Calculated properties

Q: What does MACE-MPA-0+D3(BJ) (machine-learned potential) give for In2Mg2S3Te2 (P-3m1)?
A: The bulk modulus is 34 GPa.

Task: estimate the SevenNet-l3i5+D3(BJ) (machine-learned potential) result for AgBaNaSe2 (Cmme) (on the lattice of BaAgCuSe2).
Answer: bulk modulus 63 GPa

Q: What does PBEsol give for Hg3Se4Zn (Amm2)?
A: The bulk modulus is 54 GPa.

Q: What does HSE06 give for Cd3Pt (I4/mmm)?
A: The bulk modulus is 104 GPa.